DFT results

| compound | case | functional | remark | result |
|---|---|---|---|---|
| glassy Si<sub>2</sub>N<sub>2</sub>O | reaction Si-O + H2S → Si-SH + H-O of one molecule with one Si-O bond, single typical site: bond length 1.64 Å, Si under attack with 1 O and 3 N neighbors, departing O with 2 Si neighbors and a bond angle of 114° | r2SCAN on r2SCAN+rVV10 geometries | barely checked against measurements; a learned potential made the glass; probably about 0.2 eV too low, to judge by coupled cluster on molecules; the highest of 2 saddles; the attacked bond doesn't fully break | energy of the transition state with respect to the separated reactants (free molecule and glass) 4.01 eV |
| amorphous HfSiO4 | reaction Si-O + H2S → Si-SH + H-O of one molecule with one Si-O bond, mean over 2 typical bonds | r2SCAN on r2SCAN+rVV10 geometries | barely checked against measurements; a learned potential made the glass; probably about 0.2 eV too low, to judge by coupled cluster on molecules; the search is unsure in glasses with a metal; the molecule may have easier ways to react; at some sites a higher saddle may lie on the way | energy of the transition state with respect to the separated reactants (free molecule and glass) 2.66 eV; transition-state energy above the molecule's lowest state beside the bond 2.24 eV |
| F/NH-terminated β-Si<sub>3</sub>N<sub>4</sub>(0001) (6.0 F/nm², 6.0 NH/nm²) | etch step (*N)2(*NH)SiF + Cl(g) → (*N)2SiClF + *NH• (Cl• breaking the Si-N back bond (to *NH), from the Si side), in-plane supercell area: 1.50 nm2 | HSE06-D3(BJ)//r2SCAN+rVV10 | this method missed its lab check on barriers; a higher saddle may lie on the way; a lower path may exist; any barrier to the etchant's arrival is left out; semilocal DFT tends to lower or remove radicals' barriers; the saddle covers only a later part of the step; the saddle may be that of another motion; without the halogen atom's spin-orbit coupling | energy of the transition state relative to the isolated reactants 4.06 eV |
| glassy As<sub>2</sub>Se<sub>3</sub> | reaction As-Se + HF → As-F + H-Se of one molecule with one As-Se bond, attack on the As of an AsSe3 unit at one 2.49 Å bond chosen for a low saddle point, leaving Se shared by 2 As with a bridging angle of 90° | r2SCAN on r2SCAN+rVV10 geometries | barely checked against measurements; a learned potential made the glass; probably about 0.2 eV too low, to judge by coupled cluster on molecules | energy of the transition state with respect to the separated reactants (free molecule and glass) 0.63 eV; transition-state energy above the molecule's lowest state beside the bond 0.82 eV |
| fluorinated (111)-oriented slab of bixbyite In<sub>2</sub>O<sub>3</sub> with 3.4 × 10¹⁴ fluorine atoms per cm² | ligand transfer F* + Al(CH3)3 → CH3* + AlF(CH3)2, which hands CH3 to a top In atom (originally bonded to 3 O and 3 F; already with 2 CH3 in place of as many F; already 2.7 Å from its original site), in-plane supercell area: 1.78 nm2 | rev-vdW-DF2//r2SCAN+rVV10 | r2SCAN+rVV10 missed its lab check on barriers; a higher saddle may lie on the way | energy of the transition state relative to the isolated reactants -0.91 eV |
| F-terminated Ge(100)-(2×1), one F per dimer atom | etch step (*Ge)GeF3 + Br(g) → *Ge• + GeBrF3(g) (Br• breaking the last Ge-Ge back bond; once the site has reacted with 2 F2), in-plane supercell area: 1.28 nm2 | RPBE//r2SCAN+rVV10 | r2SCAN+rVV10 missed its lab check on barriers; a barrierless path may exist; any barrier to the etchant's arrival is left out; its electronic state is in doubt; semilocal DFT tends to lower or remove radicals' barriers; the saddle covers only a later part of the step; without the halogen atom's spin-orbit coupling | energy of the transition state relative to the isolated reactants -0.89 eV |
| amorphous hydrogenated silicon with 10 at.% hydrogen content (simulated as H<sub>12</sub>Si<sub>108</sub>) | reaction Si-H + NH3 → Si-NH2 + H2 of one molecule with one Si-H bond, one 1.51 Å Si–H bond chosen for a low-energy product, attacked Si bonded to 1 H and 3 Si, leaving H bonded to 1 Si | rev-vdW-DF2 on r2SCAN+rVV10 geometries | barely checked against measurements; a learned potential made the glass; some cells of the glass have a lower form; probably about 0.2 eV too low, to judge by coupled cluster on molecules; the highest of 2 saddles | energy of the transition state with respect to the separated reactants (free molecule and glass) 0.73 eV |
| porous organosilicate glass (SiCOH) with two methyl groups to three Si (modelled as Si27C18O45H54) | reaction Si-O + H2S → Si-SH + H-O of one molecule with one Si-O bond, at one 1.63 Å bond picked for a low transition state, with the attacked Si bonded to 3 O and 1 C, and the leaving O to 2 Si at an angle of 144° to the bond | PBE0-D3(BJ) on r2SCAN+rVV10 geometries | barely checked against measurements; the glass is a bond-switching model; probably about 0.2 eV too low, to judge by coupled cluster on molecules | energy of the transition state with respect to the separated reactants (free molecule and glass) 1.43 eV; transition-state energy above the molecule's lowest state beside the bond 1.69 eV |